Compound	Space group	Case	Functional	Remark	Result
P-4m2 AlGaAs2 (100) [zincblende (110)]/P4/nmm BiOBr (001) junction, lattice match 2	-	-	r2SCAN+rVV10	-	separation work 0.231 J m-2; shortest nearest-neighbor distance across the interface 2.98 Å; interface dipole 0.349 eV
P-3m1 Ta2C (0001)/Fm-3m K2SiF6 (111) junction	-	-	r2SCAN+rVV10	this method failed a lab check: work of separation	separation work 0.243 J m-2
I-42m Cu2ZnSiTe4 (001)/P4/nmm NdOBr (001) junction	-	-	r2SCAN+rVV10 with HSE06 band edges	4f levels left out	valence band offset ΔEv (positive if lower in NdOBr) 3.43 eV; conduction band offset ΔEc (positive if lower in NdOBr) -1.18 eV
Fm-3m BaTe (100)/P4/nmm Ba2OTe (001) junction	-	-	r2SCAN+rVV10 with HSE06 band edges	-	valence band offset ΔEv (positive if lower in Ba2OTe) 0.318 eV; conduction band offset ΔEc (positive if lower in Ba2OTe) -0.0541 eV
Er2OsAl3	P63/mmc	partner: Mg(0001), face: (0 0 1)	DFT-PBEsol	-	work of adhesion to Mg(0001) (PBEsol) 1.94 J m-2; Wad/W_coh with Mg(0001) (PBEsol) 1.542
P63/mmc Nd (0001)/Pnma Ru4Si3 (001) junction	-	-	r2SCAN+rVV10	-	separation work 3.40 J m-2; shortest nearest-neighbor distance across the interface 2.57 Å; contact potential -1.21 eV
Immm Ti3B4 (001)/Pm-3m PrB6 (111) junction	-	-	r2SCAN+rVV10	-	separation work 2.53 J m-2; shortest nearest-neighbor distance across the interface 1.90 Å; contact potential -0.301 eV
P6/mmm LaZn5 (0001)/R-3 CaSnO3 (0001) junction	-	-	r2SCAN+rVV10	-	shortest nearest-neighbor distance across the interface 2.30 Å; interface dipole 3.83 eV
Fm-3m BaS(100) on Pmn21 Te2SO7(010)	-	-	r2SCAN+rVV10	-	separation work 0.182 J m-2; shortest nearest-neighbor distance across the interface 3.07 Å; interface dipole -0.322 eV
Immm V3B4(001) on P-4m2 InGaAs2(001) [zincblende (100)]	-	-	r2SCAN+rVV10	-	shortest nearest-neighbor distance across the interface 2.30 Å; interface dipole -0.299 eV
CoNi3Si4	Pm	-	DFT (r2SCAN)	-	incompressibility 190 GPa
Fm-3m Ag (110)/Pmn21 Cu2HgSiS4 (010) junction	-	-	r2SCAN+rVV10	-	shortest nearest-neighbor distance across the interface 2.58 Å; interface dipole -0.300 eV
P-4m2 CdZnTe2 (112) [zincblende (110)]/Cc Cu2SiS3 (010) junction, lattice match 2	-	-	r2SCAN+rVV10 with HSE06 band edges	-	valence band offset ΔEv (positive if lower in Cu2SiS3) 0.359 eV; conduction band offset ΔEc (positive if lower in Cu2SiS3) -0.618 eV
P21/c ZnAs2 (100)/Fd-3m C (100) junction	-	-	r2SCAN+rVV10	-	shortest nearest-neighbor distance across the interface 1.94 Å
Ir (001)/corundum-structured Ga2O3 (0001)	-	-	r2SCAN+rVV10	this method failed a lab check: a work of adhesion's change between two substrates	ideal work of separation (W_sep) 1.45 J m-2; effective work of adhesion min(W_sep, 2γ_metal) 1.45 J m-2; Young–Dupré contact angle 126 deg
P4/mmm MnPd (110)/Pnma SrGd2O4 (100) junction	-	-	r2SCAN+rVV10	-	shortest nearest-neighbor distance across the interface 1.94 Å; interface dipole 2.13 eV